Computed values

gaseous Co(OAc)2, name: bis(acetato)cobalt / ωB97X-D3(BJ) / stockholder (Hirshfeld) charge on Co 0.50 e / Hirshfeld charge on each acetato ligand -0.25 e / Hirshfeld spin population on the Co atom 2.71 / Hirshfeld spin population on each acetato ligand 0.14
gaseous CoCl2(OH2)⁺, quintet, cation of: aquadichlorocobalt / ωB97X-D3(BJ) / stockholder (Hirshfeld) charge on Co 0.56 e / Hirshfeld charge on each Cl atom 0.04 e / Hirshfeld charge on the aqua ligand 0.36 e / Hirshfeld spin population on the Co atom 2.92 / spin population (Hirshfeld) of each chlorine atom 0.50 / Hirshfeld spin population on the aqua ligand 0.08